Simulation summary

[r²SCAN+rVV10] polar o-HfO2 co-doped on the cation sublattice with Ba (6.25%) and W (6.25%), cell relaxed to zero stress, single Hf28Ba2W2O64 SQS, all units switched together through Pbcm, oxygen penetrating the cation planes (remark: not checked against measurements): ΔE_sw (switching barrier) = 124.6 meV per formula unit, reaction energy of polarization switching, E_final − E_initial, without dopant rearrangement = 1.9 meV per formula unit, spontaneous polarization P_s (half the switched charge along c) = 73.9 μC/cm2
[DFT (r2SCAN)] a-In-Zn-O (cation ratio In:Zn = 5:1), In atom (bonded to 6 O at 2.09 to 2.43 Å), pristine, quenched model 4 (remark: such values missed their lab check, which had only other elements; a learned potential made the glass): ¹¹⁵In quadrupolar coupling constant C_Q = 103 MHz, η (EFG) = 0.23
[DFT (r2SCAN)] wurtzite gallium nitride, Ta in an interstitial position, total magnetization (μB): 1 for q = +4, 0 for q = +3, metastable minimum for q = +3 (remark: the same atoms are lower as another defect; such barriers missed their lab check, and real ones can be far lower): classical barrier to electron trapping by the defect in charge state +4, from configuration-coordinate curves = 0.37 eV, electron capture barrier from Marcus theory (initial charge state +4) = 0.05 eV, height of the crossing point above the initial-state minimum in the configuration coordinate diagram, hole capture at q = +3 = 0.15 eV, Marcus barrier for hole capture in charge state +3 = 0.07 eV
[DFT (r2SCAN)] cubic indium phosphide [F-43m, No. 216], Re substituting for In, q = 0 (remark: such values missed their lab check, which had only other elements; one k-point can split like atoms by about 0.3 eV): average change in phosphorus 2p binding energy from its perfect-crystal value for 4 atoms 2.3 Å from the defect center (initial-state approximation) = 0.20 eV, average change in indium 3d binding energy from its perfect-crystal value for 11 atoms 4.1 Å from the defect center (initial-state approximation) = -0.01 eV, average change in phosphorus 2p binding energy from its perfect-crystal value for 4 atoms 4.9 Å from the defect center (initial-state approximation) = -0.05 eV
[DFT (LDA)] Be-substituted polar orthorhombic HfO2 with Be on 3.12% of cation sites and 1.56% of the O sites vacant to compensate it, (111) film, -2% biaxial strain, Hf31BeO63 SQS cell, homogeneous polarization switching via the tetragonal phase (remark: not checked against measurements; the tetragonal structure is distorted): ΔE_sw (switching barrier) = 48.7 meV per formula unit, reaction energy of polarization switching, E_final − E_initial, without dopant rearrangement = -2.6 meV per formula unit, spontaneous polarization P_s (half the switched charge along c) = 56.6 μC/cm2
[LAK on r²SCAN geometries] a-Ga-Zn-O (cation ratio Ga:Zn = 5:1), Zn atom (with a share of the trapped electrons; neighbours O at 1.95, 2.08 and 2.39 Å; nearest metal Ga at 2.36 Å; 2.25 Å from the defect) at interstitial H (charge -1; as a hydroxyl; nearest metals Zn at 2.2 Å, Ga at 2.6 Å, Ga at 2.7 Å, Ga at 2.8 Å and Ga at 2.9 Å) (remark: such values missed their lab check; a learned potential made the glass; metals trap two of the electrons; includes a lasting rearrangement of the glass; the sign means little, as η is near 1): ⁶⁷Zn quadrupole coupling constant (C_Q) = 34.5 MHz, η (EFG) = 0.97
[r²SCAN on HSE06 geometries] baddeleyite-type hafnium oxide, C-Si pair (C_O–Si_Hf), charge -1, spin 1/2, on the O site with 4 Hf at a mean 2.20 Å, about C1 symmetry, nucleus: Hf with 6 O at 2.02 to 2.31 Å and 1 C at 2.33 Å, 2.33 Å from the atom with the most spin (remark: this charge is never the stable one): ∫(ρ↑ − ρ↓) dV over the atom's Voronoi cell = 0.016 electrons
[rev-vdW-DF2//r²SCAN+rVV10] (001) surface of monoclinic WO3, bare at first, then loaded with 5.5 HF per nm², removal of one surface atom as H2O(g), surface area of 1.08 nm² per cell (remark: not checked against measurements; an upper bound): removal energy at the easiest site found, with any ligands taken from the surface = 1.09 eV